{"formula": "orthorhombic SmSeO3Cl(010) surface", "sg": "Pnma", "case": "3.6 Å film", "xc": "HISS", "ionization energy [eV]": 8.35}